anatase TiO2 (I41/amd) with F on 1.56% of the O sites (9.1×10²⁰ cm⁻³), periodic array of neutral dopants, at the undoped r2SCAN lattice, no spin-orbit coupling by LAK on r²SCAN geometries (remark: not checked against measurements) => number of free electrons per dopant 1